When rhombohedral MnLa2CdO6 (R-3, no. 148) is calculated with r2SCAN+rVV10, the calculated band gap is 2.59 eV.